Task: estimate the rev-vdW-DF2 result for the band of the Si-O stretch of OH bonded to Si (mixed with the motion of the slab's own bonds; the higher in wavenumber of 2 such; one mode per cell) at the reacting site before the step O-H* + SiCl4 → O-SiCl3* + HCl on amorphous SiO2 slab bearing 4.1 OH per square nanometer of surface (cell area 1.5 nm²) (remark: not checked against measurements; one small patch, and a learned potential made the glass).
Answer: infrared band strength per cell for out-of-plane polarisation 48 km/mol

Q: What does r2SCAN+rVV10 give for the band of the Si-H stretch of SiH bonded to two Cl and Ge (one mode per cell) at the reacting site after the step SiH2Cl2(g) → SiHCl2* + H* (at two bonded surface atoms (bare Ge and bare Ge)) on Si(110) surface with all other sites capped by H (cell area 1.3 nm²) (remark: not checked against measurements; this method's intensities are noisy on Si and Ge, and weak ones by twofold or more; the product may have lower forms)?
A: The infrared band strength per cell for out-of-plane polarisation is 0.1 km/mol.